Calculations on Fe8 Hf3 In2 Zr3 (Cm) with HSE yield an E_form of 0.3 eV per atom.